{"formula": "alpha-AlF3 (01-12), 6-fold coordinated site", "case": "vacancy left by removing a top Al atom (originally bonded to 6 F) and 3 F, A = 1.92 nm² per surface cell", "xc": "r2SCAN+rVV10", "remark": "not checked against measurements", "change in energy once the other metal atoms can change sites [eV]": -0.47}